First-principles data

We ran r2SCAN meta-GGA on Ir-193 Mossbauer data on YZrIr4 (space group No. 216) and found that its Mössbauer quadrupole splitting of iridium is -3.38 mm/s, its EFG tensor eigenvalue V_zz for Ir is -21.9 ×10²¹ V/m² and its EFG asymmetry (Ir) is 0.00.
We ran r2SCAN with HSE06 band edges on C incorporated on the O sublattice (C_{O}) in double perovskite calcium orthotellurate (4e position (0.26, 0.73, 0.43), grown under conditions most conducive to this defect) and found that its defect formation energy of the +4 charge state for E_F at the valence band edge is -4.40 eV and its defect formation energy of the +3 charge state for E_F at the valence band edge is -1.84 eV.
When Ba incorporated on the Ge sublattice (Ba_{Ge}) in zinc-blende Ge0.5Si0.5 is calculated with r2SCAN with HSE06 band edges (remark: further charges may be stable), the E(0/-1) - E_VBM is 0.41 eV, the E_CBM - E(0/-1) is 0.69 eV, the E(-1/-2) - E_VBM is 0.70 eV and the E_CBM - E(-1/-2) is 0.40 eV.
We ran r2SCAN meta-GGA on Ni60Hf31Ta9 glass (remark: a learned potential made the glass; the density missed its lab check) and found that its E-modulus is 110.368 GPa, its mean coordination by solid-angle shells is 12.000 and its mean bond length by solid-angle shells is 2.727 Å.
When N incorporated on the Si sublattice (N_{Si}) in orthorhombic dicalcium silicide (under the most favorable growth conditions for the defect) is calculated with r2SCAN with HSE06 band edges, the defect formation energy of the -1 charge state for E_F at the valence band edge is 2.44 eV.
We ran r2SCAN+rVV10 shifted to the HSE06 gap on alpha-krypton difluoride (space group No. 139) and found that its Abbe number is 31.
When manganese aluminum (space group No. 141) is calculated with r2SCAN + SOC, the magnetic anisotropy constant K is -0.22 MJ/m³ and the magnetic anisotropy ΔE is -0.038 meV per magnetic atom. In experiments on MnAl (L1_0, P4/mmm), the magnetic anisotropy constant is 1.7 MJ/m³ (K1).
When the interface between a-ScO0.91N0.39 and monolayer WSe2 is calculated with r2SCAN with hybrid band edges (remark: a learned potential made the glass; this method failed its lab check), the E_v(semiconductor) - E_v(insulator) is 0.368 eV.
We ran r2SCAN meta-GGA on Y5Fe2Au (space group I4/mcm) and found that its EFG tensor eigenvalue V_zz for Au is -0.11 ×10²¹ V/m², its EFG asymmetry (Au) is 0.00, its Au NQCC (absolute value) is 1.45 MHz and its highest pure quadrupole resonance frequency of gold is 0.727 MHz.
We ran r2SCAN meta-GGA on Y2RhPt (space group P4/mmm) and found that its EFG tensor eigenvalue V_zz for Rh is 0.42 ×10²¹ V/m², its EFG tensor eigenvalue V_zz for Pt is -2.45 ×10²¹ V/m² and its EFG asymmetry (Pt) is 0.00.
When a random alloy of Mg0.754Sn0.246O (space group Fm-3m) is calculated with HSE06 hybrid DFT (remark: The cell didn't keep the structure that is given, since its atoms moved up to 1.7 Å from their sites and it was strained by 6%, so its values are those of a distorted form), the computed fundamental gap including spin–orbit effects is 1.26 eV.
When skutterudite iridium triantimonide (at 600 kelvin) is calculated with r2SCAN meta-GGA, the heat-carrier mean free path (median) is 120 nm, the median v_g of heat-carrying phonons is 2.4 km s⁻¹ and the κ-weighted median phonon relaxation time is 35 ps.
We ran r2SCAN meta-GGA on SrAgGa2Ge (space group No. 44) and found that its universal anisotropy is 0.24.
We ran r2SCAN+rVV10 on K3Sc2NpSe6 (space group C2/m) and found that its 4p orbital population per Se atom (occupied states) is 4.9 and its mean energy of the filled selenium 4p states measured from the valence band edge is -2.85 eV.
When AgMo(SO4)2 (space group No. 12) is calculated with r2SCAN+U, the valence-band separation E_v1 − E_v2 within the VBM spin channel is 0.03 eV.
When a Hf self-interstitial (Hf_{i}) in strontium hafnate (space group No. 62) (under the most favorable growth conditions for the defect) is calculated with r2SCAN with HSE06 band edges, the ΔH_f (E_F = E_VBM + E_g/2) is 0.86 eV.
When ErNiNpO6 (space group No. 163) is calculated with r2SCAN+U (remark: 4f levels left out), the formation energy per atom including spin-orbit coupling is -2.823 eV/atom.
We ran r2SCAN meta-GGA on Ir-193 Mossbauer data on Zr5Ir2In4 (space group No. 55) and found that its Mössbauer quadrupole splitting of iridium is 4.68 mm/s, its EFG tensor eigenvalue V_zz for Ir is 30.0 ×10²¹ V/m² and its EFG asymmetry (Ir) is 0.25.
When Tm5Ir4Ge10 (space group No. 127) is calculated with r2SCAN meta-GGA, the EFG tensor eigenvalue V_zz for Ir is -9.53 ×10²¹ V/m², the EFG asymmetry (Ir) is 0.71, the Ir NQCC (absolute value) is 188 MHz and the highest pure quadrupole resonance frequency of iridium is 102 MHz.
When Nb on Li's site in Li3NbO4 (space group P2/c) (site 2e at 0 0.09 0.25, in the growth that favours it most) is calculated with r2SCAN with HSE06 band edges (remark: further charges may be stable), the defect formation energy of the -2 charge state for E_F at the valence band edge is 11.49 eV.
We ran r2SCAN + SOC on MgVCo2 (space group No. 123) and found that its magnetic anisotropy constant K is -0.42 MJ/m³ and its magnetic anisotropy ΔE is -0.069 meV per magnetic atom.
When the BiTeCl/In2Se3-oct vdW heterojunction is calculated with r2SCAN+rVV10 with HSE06 band edges (remark: this method failed a lab check: barrier for holes), the E_v(bottom layer) - E_v(top layer) is 0.288 eV.
When K2CoV2O7 (space group No. 113) (at 300 kelvin) is calculated with r2SCAN+U, the frequency at which the normalised accumulated lattice thermal conductivity for 100 nm crystallites reaches 90% is 317 1/cm.
We ran r2SCAN meta-GGA on Be2Ge2As3P (space group No. 5) and found that its rms atomic displacement of beryllium per Cartesian direction at 298 K is 0.090 angstrom, its rms atomic displacement of germanium per Cartesian direction at 298 K is 0.076 angstrom, its rms atomic displacement of arsenic per Cartesian direction at 298 K is 0.076 angstrom and its rms atomic displacement of phosphorus per Cartesian direction at 298 K is 0.076 angstrom.